Calculated properties

compound  space group  system  theory  remark  surface energy γ [J m⁻²]
PbGeTeO6  P312  (11-20) surface, 10.2 Å thin film  N12  doubtful: it includes the strain energy of another functional's geometry  0.85
intermetallic Sc3NiAl5  P-62m  (10-10) surface, 11.6 Å thin film  PBEsol  -  1.63
MgMnBi2S4Br2  C2/m  (100) surface, 12.5 Å thin film  HSE06  not the ground state  0.33
chromium indium chloride Cr2InCl6  P-31m  (11-20) surface, 12.4 Å thin film  PET-OMat-S (machine-learned potential)  -  0.09